Simulation summary

Au₄BaSn (Cmcm) by r2SCAN meta-GGA => density of states at the Fermi level 0.20 per eV per atom
Ni2In-type strontium hydride by r2SCAN + SOC => valence-band spin splitting 0.00 meV, valence-band spin-splitting coefficient α 0.00 eV Å, conduction-band spin splitting 0.00 meV, conduction-band spin-splitting constant α 0.00 eV Å